{"compound": "B4PN3", "space_group": "Imm2, orthorhombic", "method": "LDA", "remark": "doubtful: the cell and its end members may not have kept one structure", "energy relative to the composition-weighted average of BN and BP in their Fmm2 forms [meV per atom]": 295.5}